Simulation summary

[LAK on r2SCAN geometries] InGaZnO₄ in the amorphous phase, O atom (bonded to 1 In, 1 Ga and 1 Zn; to 1 In, 1 Ga and 2 Zn without the defect; 3.01 Å from the defect) at interstitial H (charge -1; as H on metal; nearest metals Ga at 1.6 Å, Zn at 1.8 Å, Zn at 2.9 Å, Zn at 3.2 Å and Zn at 3.3 Å) (remark: such values missed their lab check; a learned potential made the glass; the structure isn't a minimum in HSE06; usually not the lowest form at this charge): oxygen-17 quadrupolar coupling C_Q = 5.17 MHz